Calculations on Sr4TeSI2 [P2/m] with PBEsol yield a mean atomic volume of 33 A^3/atom.
Calculations on gadolinium aluminate [R-3c] with r2SCAN yield a highest spin magnetic moment among all atomic sites of 6.867 Bohr magnetons. As measured, GdAlO3 (Pnma) has an ordered moment of 6.1 μB (for Gd, below 0.83 of the Néel temperature, neutron diffraction).
Calculations on Pt1 Ru1 Sc1 Zr1 [F-43m] (under biaxial strain of +2% in the (001) plane, other dimensions fixed) with HSE06 (remark: without LO-TO splitting) yield a highest phonon wavenumber at q = 0 (without LO–TO splitting) of 244 cm^-1.
With r2SCAN, we obtain for ordered Cs0.5Rb0.5CdP [P4mm] a lowest optical-branch frequency at the BZ center (negative for an imaginary mode) of 60.51 cm^-1.
Calculations on Ag1 Cu2 Mo1 [P4/mmm] (fixed MoPt2Ag cell) with optB88-vdW yield an electronic density of states near the Fermi level (within about 0.2 eV) of 0.622 states/eV per atom and a mean carrier speed at the Fermi energy of 4.308 10⁵ m/s.
With SevenNet-0 (machine-learned potential), we obtain for Al3 Rh1 [Cmcm] (remark: without LO-TO splitting) a highest phonon wavenumber at q = 0 (without LO–TO splitting) of 347 cm^-1.
With PBEsol, we obtain for KP3 [I4/mcm] (remark: without LO-TO splitting) a highest phonon wavenumber at q = 0 (without LO–TO splitting) of 777 cm^-1.
Calculations on ordered ZnSe0.5Te0.5 [P-4m2] (+0.5% uniaxial strain parallel to [001]) with CHGNet 0.3.0 (machine-learned potential) yield a mean atomic volume of 27 A^3/atom.
With SevenNet-0 (machine-learned potential), we obtain for In5NSb4 [I-4] a heat of formation of 0.0 eV per atom.
With HSEsol, we obtain for Ba2 Mg3 Si1 [R-3m] a lowest optical-branch frequency at the BZ center (negative for an imaginary mode) of 47.51 cm^-1.
With DSH, we obtain for Cs1 F5 Rb1 Sb1 [Amm2] a calculated lowest direct bandgap of 8.623 eV.
Calculations on PdPtGeSi [Pmc21] with MACE-MPA-0 (machine-learned potential) yield a bulk modulus K of 146 GPa.
With PBEsol, we obtain for C1 Ge6 Si1 [R3m] (-0.5% uniaxial strain parallel to [0001]) a mean atomic volume of 20 A^3/atom.
With HSE06, we obtain for C1 Ge2 Si4 Sn1 [Cm] (biaxial ε∥ = -1.5%, (001) plane) a calculated band gap of 0.0 eV.
Calculations on Cs1 S1 Te1 Y1 [R3m] with HSE06 yield a heat of formation of -1.8 eV per atom.
Calculations on In1 K1 S2 [P3m1] with r2SCAN yield a heat of formation of -1.0 eV per atom.
Calculations on Ni2 Si2 Sr1 [I4/mmm] (under biaxial strain of -3.6% in the (001) plane, other dimensions fixed) with LDA (VWN) yield an electronic density of states near the Fermi level (within about 0.2 eV) of 0.587 states/eV per atom.
With r2SCAN, we obtain for As3 Ga1 In4 N2 [Imm2] a mean atomic volume of 21 A^3/atom.
With r2SCAN, we obtain for GeMo3C3Sn [Amm2] a crystallographic density Dx of 6.789 g/cm^3, a mean NN distance of 2.112 Å, an a of 3.420 Å, a b-axis lattice constant of 7.305 Å, a c of 10.09 Å and a d_avg (Mo site to first-shell neighbours) of 2.040 Å.
Calculations on As1 Br3 I2 Sn4 [C2/m] with HSE06 yield a Γ-point frequency of the computational cell's topmost phonon branch of 161.7 cm^-1 and a formation energy referenced to the C2/m phases of Sn4AsI5 and Sn4AsBr5 of 4.339 meV/atom.
Calculations on Cu1 Ta1 [Cmcm] (fixed TaIr cell) with LDA yield a calculated band gap of 0.0 eV.
Calculations on ordered Cd0.25Hg0.75Se0.75Te0.25 [Cm] with MS-B86bl (remark: doubtful: it includes the strain energy of another functional's geometry) yield a heat of formation of -0.3 eV per atom.
With PBEsol, we obtain for gallium antimonate [F-43m] a calculated lowest direct bandgap of 1.918 eV.
Calculations on B4 Ti1 Y1 [Pmmm] (m/n superlattice, m = 1, n = 1) with WC yield an electronic density of states near the Fermi level (within about 0.4 eV) of 0.241 states/eV per atom.
With HSE06, we obtain for C3 Ge1 Sn1 Zr3 [Amm2] (fixed GeTa3C3Sn cell) an electronic density of states near the Fermi level (within about 0.2 eV) of 0.243 states/eV per atom.
Calculations on Si5 Sr3 [P-62m] with r2SCAN yield a phonon-limited basal-plane resistivity at 300 K of 86.40 μΩ-cm, a phonon-limited resistivity along the c axis at 300 K of 78.84 μΩ-cm, a dimensionless electron–phonon coupling λel-ph of 0.429 and an electronic mean free path at T = 300 K of 5.028 nm.
Calculations on Cd3HgSSeTe2 [Cm] with Stillinger-Weber (force field) yield a bulk modulus K of 48 GPa.
With PBEsol, we obtain for Ba1 P1 Pt3 [P4mm] a lowest optical-branch frequency at the BZ center (negative for an imaginary mode) of 77.33 cm^-1.
With PET-MAD-S 1.6+D3(BJ) (machine-learned potential), we obtain for ordered Mg0.2Cd0.8S0.4Se0.6 [R3m] a lowest optical-branch frequency at the BZ center (negative for an imaginary mode) of 24.24 cm^-1.
With PBEsol, we obtain for C1 K4 N4 Si1 [C2/m] a θD from elastic constants of 288.7 K.
With HSE06, we obtain for Ga3Al2BAs6 [P3m1] (+0.8% biaxial strain in the (0001) plane) (remark: without LO-TO splitting) a highest phonon wavenumber at q = 0 (without LO–TO splitting) of 653 cm^-1.
Calculations on ordered W0.25Mo0.75Te2 [Imm2] (biaxial ε∥ = +3%, (010) plane) with r2SCAN+rVV10 (remark: without LO-TO splitting) yield a highest phonon wavenumber at q = 0 (without LO–TO splitting) of 285 cm^-1.